At the HSE06 on r2SCAN geometries level, a Zn atom (bonded to 4 O at 1.97 to 2.16 Å) in amorphous In-Ga-Zn oxide (In:Ga:Zn = 1:1:2) (defect-free, quenched sample 2) (remark: such values missed their lab check; a learned potential made the glass) shows a ⁶⁷Zn quadrupolar coupling constant C_Q of 19.8 MHz.
According to rev-vdW-DF2, dissociation of adsorbed cyclo[CH(O)CHCH2CH2CHCH] into cyclo[CH(O)CHCH2CHCHCH]* and H* on Ir(111) (remark: this method missed its lab check) has an E_TS − E_IS, with the adsorbed reactant as initial state of 0.24 eV.